Hf(NEt2)4 adsorbed on amorphous SiO2 with 4.1 Si-CH3 per nm², molecular adsorption, coverage 0.34 nm⁻²; rev-vdW-DF2//r2SCAN+rVV10 (remark: not checked against measurements; one small patch, and a learned potential made the glass); adsorption energy E_ads (negative = exothermic) -0.69 eV
AsH₃ on a clean silicon (100) surface, p(2×2) reconstruction with asymmetric (buckled) dimers, molecular adsorption, coverage 0.85 nm⁻²; RPBE-D3//r2SCAN+rVV10 (remark: the same calculation in r2SCAN+rVV10 missed its lab check; at best metastable, as a reacted form is lower in r2SCAN+rVV10); adsorption energy E_ads (negative = exothermic) -0.82 eV